Compound  Space group  Case  observed  Method  Remark  Result
SnGe3  P3m1  -3% strain along [11-20], no Poisson relaxation  -  LDA  -  electronic DOS in a window of about ±0.2 eV centered on the Fermi energy 0.104 states/eV per atom; energy relative to the unstrained structure 8.672 meV per atom; uniaxial stress (tension positive) -3.680 GPa
L12 Fe3Ga  Pm-3m  biaxial ε∥ = +1%, (001) plane  unstrained Fe3Ga (Fm-3m): ordered moment = 2.18 μB (for Fe, 298 K, site D)  r2SCAN  -  electronic DOS in a window of about ±0.2 eV centered on the Fermi energy 0.394 states/eV per atom; ⟨vF⟩ 3.651 10⁵ m/s; degree of spin polarisation around EF -39.51 %; maximum local spin moment 2.600 μB; energy relative to the unstrained structure 0.555 meV per atom; mean in-plane normal stress in the tension-positive convention 0.607 GPa
rock-salt tantalum carbide  Fm-3m  biaxial ε∥ = -1.5%, (110) plane  -  AM05  -  electronic DOS in a window of about ±0.2 eV centered on the Fermi energy 0.298 states/eV per atom; ⟨vF⟩ 9.781 10⁵ m/s; energy relative to the unstrained structure 10.67 meV per atom; mean in-plane normal stress in the tension-positive convention -11.09 GPa
Nb6MoPt  Pm-3  -  -  HSE06  -  electronic DOS in a window of about ±0.2 eV centered on the Fermi energy 0.736 states/eV per atom
Ti2NbSi2  P4/mbm  +1.5% uniaxial strain along [110]  -  r²SCAN+SOC  -  electronic DOS in a window of about ±0.2 eV centered on the Fermi energy 0.447 states/eV per atom; energy relative to the unstrained structure 2.979 meV per atom; uniaxial stress (tension positive) 4.019 GPa
TaCu3  P4/mmm  -  -  PBEsol  -  electronic DOS in a window of about ±0.2 eV centered on the Fermi energy 0.581 states/eV per atom; ⟨vF⟩ 5.183 10⁵ m/s; free-carrier plasma energy averaged over all directions 6.207 eV; in-plane Drude plasma frequency 6.922 eV; ωp ∥ c 4.446 eV; directionally averaged resistivity–mean free path product 7.771 10⁻¹⁶ Ω m²
AuCu I  -  ε_[001] = -0.8%, uniaxial  -  HSE06  -  electronic DOS in a window of about ±0.2 eV centered on the Fermi energy 0.194 states/eV per atom
ZrIr2Zn  P4/mmm  -  -  r2SCAN  -  electronic DOS in a window of about ±0.2 eV centered on the Fermi energy 0.216 states/eV per atom; ⟨vF⟩ 6.000 10⁵ m/s
HfPt5  Cmmm  -  -  rev-vdW-DF2  -  electronic DOS in a window of about ±0.2 eV centered on the Fermi energy 0.749 states/eV per atom
SrCu2Zn  R-3m  -  -  vdW-DF-cx  -  electronic DOS in a window of about ±0.2 eV centered on the Fermi energy 0.454 states/eV per atom; ⟨vF⟩ 7.136 10⁵ m/s
NbMo2Si6  C222  biaxial ε∥ = -1%, (001) plane  -  HSE06  -  electronic DOS in a window of about ±0.2 eV centered on the Fermi energy 0.223 states/eV per atom; energy relative to the unstrained structure 4.190 meV per atom; mean in-plane normal stress in the tension-positive convention -4.964 GPa
MoPt2Au2  P-3m1  +2% uniaxial strain along [1-100], other dimensions held  -  SCAN  -  electronic DOS in a window of about ±0.2 eV centered on the Fermi energy 0.813 states/eV per atom
LaCuAlSi2  I4mm  -  -  LDA (VWN)  -  electronic DOS in a window of about ±0.2 eV centered on the Fermi energy 0.256 states/eV per atom
Al5N4As  Imm2  -  -  SG4  -  electronic DOS in a window of about ±0.2 eV centered on the Fermi energy 0.107 states/eV per atom
CaYPt4Zn2  P-6m2  -  -  PBEsol  -  electronic DOS in a window of about ±0.2 eV centered on the Fermi energy 0.398 states/eV per atom; arithmetic mean of the Voigt and Reuss shear moduli 42.06 GPa; VRH Young's modulus 111.1 GPa; C11 186.0 GPa; C12 107.4 GPa; C13 63.23 GPa
Os2S5  C2/m  -  -  LDA  doubtful  electronic DOS in a window of about ±0.2 eV centered on the Fermi energy 0.388 states/eV per atom
MoPt4  I4/m  biaxial ε∥ = +1%, (001) plane  -  mBEEF  -  electronic DOS in a window of about ±0.2 eV centered on the Fermi energy 0.878 states/eV per atom; energy relative to the unstrained structure 3.490 meV per atom; mean in-plane normal stress in the tension-positive convention 3.916 GPa
YCuAu2  I4/mmm  -  -  HSE06  -  electronic DOS in a window of about ±0.2 eV centered on the Fermi energy 0.440 states/eV per atom; ⟨vF⟩ 8.257 10⁵ m/s
LaAg2Al3  P6/mmm  -  -  LDA (VWN)  -  electronic DOS in a window of about ±0.2 eV centered on the Fermi energy 0.311 states/eV per atom
B2 CoGa  -  -  -  PBEsol  -  electronic DOS in a window of about ±0.2 eV centered on the Fermi energy 0.706 states/eV per atom; ⟨vF⟩ 2.662 10⁵ m/s; free-carrier plasma energy averaged over all directions 4.241 eV; directionally averaged resistivity–mean free path product 13.86 10⁻¹⁶ Ω m²
Y2ZrN3  P-3m1  under 16 GPa  -  LDA  -  electronic DOS in a window of about ±0.2 eV centered on the Fermi energy 0.176 states/eV per atom
Cr3Si (trichromium silicide)  Fm-3m  using the Co3Si cell parameters  -  PBEsol  -  electronic DOS in a window of about ±0.2 eV centered on the Fermi energy 0.889 states/eV per atom; ⟨vF⟩ 3.156 10⁵ m/s; maximum local spin moment 0.000 μB
Mo4WRu3  I4/mmm  on the lattice of Ta4WRu3  -  WC  -  electronic DOS in a window of about ±0.2 eV centered on the Fermi energy 1.406 states/eV per atom
SrCaIr2Fe2Si4  C222  -  -  r²SCAN+rVV10  -  electronic DOS in a window of about ±0.2 eV centered on the Fermi energy 0.593 states/eV per atom
Ti2AlC  R-3m  -  -  LDA  -  electronic DOS in a window of about ±0.2 eV centered on the Fermi energy 0.378 states/eV per atom; ⟨vF⟩ 3.862 10⁵ m/s
MgCu2VTe4  I-42m  using the MgCu2SnTe4 cell parameters  -  optB88-vdW  -  electronic DOS in a window of about ±0.2 eV centered on the Fermi energy 0.513 states/eV per atom; degree of spin polarisation around EF 88.52 %; maximum local spin moment 1.426 μB
Zr2ZnN  P6_3/mmc  -  -  HSE06  -  electronic DOS in a window of about ±0.2 eV centered on the Fermi energy 0.315 states/eV per atom
Al4BP4Sb  R3m  under 3 GPa  -  optPBE-vdW  -  electronic DOS in a window of about ±0.2 eV centered on the Fermi energy 0.125 states/eV per atom
C49 titanium disilicide  Cmcm  -  -  vdW-DF2  -  electronic DOS in a window of about ±0.2 eV centered on the Fermi energy 0.293 states/eV per atom
MgTiPtCu  F-43m  -  -  r2SCAN  -  electronic DOS in a window of about ±0.2 eV centered on the Fermi energy 0.737 states/eV per atom; ⟨vF⟩ 3.404 10⁵ m/s; free-carrier plasma energy averaged over all directions 4.091 eV; directionally averaged resistivity–mean free path product 10.84 10⁻¹⁶ Ω m²
CrRh3  P6_3/mmc  -  -  r2SCAN  -  electronic DOS in a window of about ±0.2 eV centered on the Fermi energy 1.076 states/eV per atom; degree of spin polarisation around EF 26.39 %; maximum local spin moment 2.767 μB
TiRu2RhAl2  Cmmm  +1.2% uniaxial strain along [010]  -  LDA  -  electronic DOS in a window of about ±0.2 eV centered on the Fermi energy 0.419 states/eV per atom